Calculations on tetragonal Sc₅GeS₄ [No. 87] with r²SCAN yield a crystal elongation from the Wulff construction of 1, a flatness of the Wulff polyhedron of 1.02, a ⟨γ⟩_Wulff of 0.679 J m-2, a nanoparticle formation energy (size 5 nm) of -1.789 eV atom⁻¹ and a Wadell sphericity of the Wulff polyhedron of 0.81.
Calculations on Y4TeSe3 [P63/mmc] with r²SCAN yield a crystal elongation from the Wulff construction of 1.04, a flatness of the Wulff polyhedron of 1, a ⟨γ⟩_Wulff of 0.76 J m-2, a nanoparticle formation energy (size 5 nm) of -1.755 eV atom⁻¹, a Wadell sphericity of the Wulff polyhedron of 0.94 and a relative area of the {0001} form in the equilibrium morphology of 3.7 %.
With r²SCAN, we obtain for W3CoB3 [Cmcm] a crystal elongation from the Wulff construction of 1, a flatness of the Wulff polyhedron of 1.03, a Wulff area fraction of the main facet family of 25 %, a ⟨γ⟩_Wulff of 3.303 J m-2, a nanoparticle formation energy (size 5 nm) of -0.156 eV atom⁻¹ and a Wadell sphericity of the Wulff polyhedron of 0.94.
Calculations on RuO2 [Pa-3] with r²SCAN yield a crystal elongation from the Wulff construction of 1, a flatness of the Wulff polyhedron of 1, a ⟨γ⟩_Wulff of 1.524 J m-2 and a nanoparticle formation energy (size 5 nm) of -1.000 eV atom⁻¹.